First-principles data

Crystal & Space group & System & Method & Remark & net μ_spin per cell [μ_B] & Maximum atom-resolved spin moment [μ_B] \\
\hline
BiGdO3 & Cm & oxygen-site nitrogen (site 4 of 4), with 8.33% nitrogen & r2SCAN meta-GGA & - & 29 & 6.912 \\
ilmenite TiNiO3 & R-3 & titanium-site platinum, 1 out of 8 & r2SCAN meta-GGA & - & 16 & 1.650 \\
U2SiGeO7N & P1 & two widely spaced dopants & PBEsol+U+D3(BJ) & - & 6 & 1.565 \\
γ-InSe & - & selenium-site iron (site 1 of 2), 1 out of 14 & DFT-LDA & doubtful: the moment doesn't fit the electron count, so bands are partly filled on this k-mesh & 2.251 & 2.747 \\